When a surface Ru atom (bonded to 6 Al and 4 Ru, and to 2 Cl of the adsorbate; 0.2 Å above the adsorbate-free surface's top heavy atom) beside reacted MoCl5 (split into Cl4Mo (on Al and Ru) and Cl (on Al and Ru)) on bare RuAl(110) (coverage 1.00 per nm²) is calculated with RPBE ΔSCF on r2SCAN+rVV10 geometries (remark: its lab check passed, but had no case like this; other products may be lower), the core-level Ru 3d5/2 binding-energy shift (relative to the substrate's own line) is 0.10 eV.